{"formula": "Ir4MgTi3", "sg": "R-3m", "xc": "rMS-RPBEl", "remark": "doubtful: it includes the strain energy of another functional's geometry", "formation energy [eV/atom]": -0.8}
{"formula": "ReMo3SSe7", "sg": "Pm", "xc": "GFN1-xTB (tight binding)", "remark": "doubtful: it relaxed to a cell whose proportions differ from the given one's by over 8%", "density of electronic states g(E) within roughly 0.4 eV on either side of the Fermi level [states/eV per atom]": 0.259}
{"formula": "C6H3Cl3", "sg": "C2/c", "case": "(001) biaxial strain, ε = -2.4%", "xc": "HSE06+D3", "volume [Å³/atom]": 15}
{"formula": "BaFeLaO6Sr", "sg": "F-43m", "xc": "DFT-PBEsol", "remark": "not the ground state", "formation energy [eV/atom]": -2.5}
{"formula": "A15 AuZr3", "case": "(111) biaxial strain, ε = +3%", "xc": "DFT-r2SCAN", "remark": "doubtful", "energy relative to the unstrained structure [meV/atom]": 16.21}
{"formula": "FeMnNiPt", "sg": "Pmmm", "case": "(001) biaxial strain, ε = -0.75%", "xc": "DFT-PBEsol", "magnetic moment per atom [Bohr magnetons per atom]": 0.0}
{"formula": "ordered In2P0.5Sb0.5Bi", "sg": "I-4", "xc": "PET-OMAD-S (machine-learned potential)", "lowest q = 0 optical phonon frequency ν_opt (minus sign if imaginary) [cm^-1]": 28.86}
{"formula": "GeHf2O8Ti", "sg": "Cmmm", "xc": "DFT-PBEsol", "formation energy [eV/atom]": -3.0}
{"formula": "As6MoTaW4", "sg": "P3m1", "xc": "DFT-r2SCAN", "volumetric mass density [g/cm³]": 11.40, "⟨dNN⟩ [Å]": 2.520, "cell parameter a [Å]": 3.062, "c-axis lattice parameter [Å]": 26.23, "mean bond length between the As site and its 4 nearest neighbours [Å]": 2.541}
{"formula": "La3Mg2Sn", "sg": "Cmmm", "case": "+2.4% strain applied along the [010] axis", "xc": "DFT-HSE06", "calculated band gap [eV]": 0.0}
{"formula": "AlAsAu2Se4", "sg": "I-4", "xc": "DFT-HSE06", "volumetric mass density [g/cm³]": 6.526, "⟨dNN⟩ [Å]": 2.487, "cell parameter a [Å]": 5.967, "c-axis lattice parameter [Å]": 11.60, "mean bond length between the Al site and its 4 nearest neighbours [Å]": 2.411}
{"formula": "As2S2Se", "sg": "Immm", "xc": "PET-OMat-S (machine-learned potential)", "volume [Å³/atom]": 23}
{"formula": "BiSe3Sn2Te", "sg": "C2", "xc": "DFT-r2SCAN", "formation energy [eV/atom]": -0.3}
{"formula": "As2GeMg", "sg": "I-42d", "case": "(100) biaxial strain, ε = +1.2%", "xc": "DFT-HSE06", "calculated band gap [eV]": 1.5}
{"formula": "CrMoV8", "sg": "C2/m", "xc": "HISS", "density of electronic states g(E) within roughly 0.2 eV on either side of the Fermi level [states/eV per atom]": 1.011}
{"formula": "HfVO4", "sg": "C2/m", "xc": "MGGAC", "highest spin moment of any atom [Bohr magnetons]": 1.026}